Computed values

Compound  Case  Method  Remark  Result
amorphous oxide with a metal composition of In:Ga:Zn = 3:1:1  In atom (neighbours O at 2.06, 2.13, 2.13, 2.14 and 2.19 Å; nearest metal In at 3.13 Å; 2.26 Å from the defect) at an O vacancy (charge +2; the missing O was bonded to 2 In and 1 Ga; nearest metals Ga at 2.1 Å, In at 2.2 Å, In at 2.3 Å, In at 3.2 Å and Zn at 3.3 Å)  r2SCAN ΔSCF  not checked against measurements; a learned potential made the glass; includes a lasting rearrangement of the glass; without the cell's charged background, about 0.2 eV higher per unit of positive charge  core-level In 3d binding-energy shift (relative to its element's mean in the defect-free film) 0.12 eV
ZnTe (F-43m) with Li on 1.56% of the Zn sites (2.8×10²⁰ cm⁻³)  periodic array of neutral dopants, at the undoped r2SCAN+rVV10 lattice, site symmetry -43m  r²SCAN  not checked against measurements  mean nearest-neighbor distance of Li 2.650 Å; displacement of Li from the lattice site 0.00 Å; mean nearest-neighbor distance of the replaced atom in the undoped host 2.633 Å